First-principles data

Formula, Symmetry, System, Theory, Computed smallest direct gap [eV]
CdPbSTe, "R3m, No. 160", -, TPSS, 1.629
Al4PSb3, Pmm2, -1% biaxial strain in the (001) plane, PBE0, 1.995
GaSbBr6, -, isolated sheet, GGA-PBE, 2.273
HfSnGe4Si2O16, "C2/m, No. 12", shear strain of +1.5% between the [001] and [010] directions, HSE06@PBE, 4.021